DFT results

We ran PET-MAD-S 1.6 (machine-learned potential) on Ta2WNb3 in Amm2 and found that its Hill-averaged shear modulus G_H is 31.29 GPa, its isotropic Young's modulus in the Voigt–Reuss–Hill (VRH) scheme is 86.99 GPa, its ν_VRH is 0.390, its longitudinal wave speed c_L in a polycrystal is 3.677 km/s, its S-wave velocity of the polycrystalline material is 1.561 km/s and its Debye temperature from elastic constants is 201.3 K.

When Pt3Pd in I4/mmm, No. 139 (under biaxial strain of +3% in the (001) plane, other dimensions fixed) is calculated with LDA (VWN), the near-Fermi-level density of states (DOS, window half-width ≈ 0.2 eV) is 1.984 states/eV per atom and the mean Fermi speed is 2.790 10⁵ m/s.

We ran HSE06+D3 on ordered Hf0.25Zr0.75F2 in R3m, No. 160 and found that its computed band gap is 2.4 eV.

When AlSb in P63/mmc is calculated with PET-MAD-S 1.6 (machine-learned potential), the energy relative to zinc blende is 285.5 meV/atom.